Computed values

When a sheet of ZnCl2 is calculated with DFT-r2SCAN, the average in-plane Young's modulus of the sheet is 35.85 N/m. When a two-dimensional crystal of HfS2 is calculated with MACE-MPA-0 (machine-learned potential), the average in-plane Young's modulus of the sheet is 78.81 N/m. When a sheet of NpTeO5 is calculated with DFT-r2SCAN, the average in-plane Young's modulus of the sheet is 61.98 N/m and the largest local spin magnetic moment μ_spin is 0.782 μB. When a two-dimensional crystal of MoSSe is calculated with PET-MAD-S 1.6 (machine-learned potential), the average in-plane Young's modulus of the sheet is 106.9 N/m. When a sheet of CdI2 is calculated with DFT-PBEsol, the average in-plane Young's modulus of the sheet is 24.68 N/m. We ran rev-vdW-DF2 on a two-dimensional crystal of S2Zr and found that its average in-plane Young's modulus of the sheet is 76.97 N/m.